Simulation summary

Calculations on TiCu5 (Cmmm, #65) with HSE yield a calculated bandgap of 0.00 eV.